Simulation summary

At the HSE06, on the structure from HSEsol level, NaBeAs (P4/nmm) shows a high-frequency dielectric constant (HSE06) of 7.29.